Calculated properties

When a surface Hf atom (bonded to 6 O, and to N of the adsorbate; 1.5 Å below the adsorbate-free surface's top heavy atom; one of 2 alike) beside intact adsorbed Al(NMe2)3 on hydroxylated (-111) surface of monoclinic HfO2 with 2.3 terminal and 2.3 bridging OH groups per nm² (0.76 nm⁻² coverage) is calculated with r2SCAN+rVV10, the Hf-O bond length (min) is 2.08 Å, the longest Hf-O bond distance is 2.20 Å and the substrate–adsorbate bond distance d(Hf–N) is 2.37 Å.